With GGA-PBE, we obtain for hexagonal Ag-In compound AgIn [P-6m2] a DOS within ~0.2 eV of E$_{F}$ of 0.309 states/eV per atom and an average Fermi velocity of 11.09 10⁵ m/s. With r2SCAN meta-GGA, we obtain for cubic titanium antimonide (TiSb) [F-43m] a computed energy gap of 0.00 eV.